Computed values

Within GGA-PBEsol, V$_2$FeIr$_9$ (P4/mmm) (remark: not the ground state) is found to have a lowest optical phonon frequency at Γ (imaginary shown as negative) of 86.53 cm-1. C$_{12}$H$_{30}$I$_4$N$_2$ (C2/m) (at a pressure of 6 GPa) was studied in r²SCAN, where its electron band mass equals 1.28 mₑ. Sr5Bi2OSe (P4/mmm) was studied in SG4, where its electron band mass equals 0.16 mₑ. Within GGA-PBEsol, Mg$_3$Cd$_2$ZnTe$_6$ (P3m1) is found to have an electron band mass of 0.12 mₑ. YFeO$_3$ (R-3c) was studied in HSE, where its magnetic moment equals 1.0 μB/atom. Ir$_2$Ta (Pnma) was studied in HSE, where its E$_f$ equals -0.8 eV per atom. Within rVV10, C$_3$H$_3$IO$_2$ (Cmce) (at a pressure of 1 GPa) is found to have an electron band mass of 1.91 mₑ. SiBr$_3$At (Pmn2$_1$) was studied in HSE06+D3, where its volume equals 42 Å3/atom. Na$_5$AuAs$_2$ (R-3m) was studied in GW (G0W0 from HSE06), where its calculated band gap equals 1.1 eV. Within DD-r²SCANH, 2H delafossite AgAlO$_2$ (under biaxial strain of +2.4% in the (11-20) plane) is found to have a calculated E$_g$ (direct) of 4.009 eV and a median energy of optical excitations of 6.839 eV. Ta4P5 (I4/m) was studied in vdW-DF-cx (remark: doubtful: it includes the strain energy of another functional's geometry), where its E$_f$ equals -0.6 eV per atom. Within r²SCAN, Ba$_2$AgSbO$_6$ (I4/m) (uniaxial strain ε = -2.4% along [001]) is found to have a strain energy of 2.066 meV atom⁻¹ and a uniaxial stress (tension positive) of -1.886 GPa. Within HSE, Al2TiO5 (Pnnm) (+1% biaxial strain in the (010) plane) is found to have a volume of 12 Å3/atom. Within r²SCAN, KSbN$_2$ (Fd-3m) (remark: doubtful: two programs disagree under PBEsol) is found to have a calculated band gap of 0.7 eV. Within GGA-PBEsol, MnNi$_2$Bi$_3$S$_6$ (C2/m) is found to have a lowest optical phonon frequency at Γ (imaginary shown as negative) of 31.22 cm-1. Cr$_2$AgCu (P4/mmm) was studied in EV93, where its near-Fermi-level density of states (DOS, window half-width ≈ 0.4 eV) equals 0.696 states/eV per atom and its maximum atom-resolved spin moment equals 2.878 μ_B.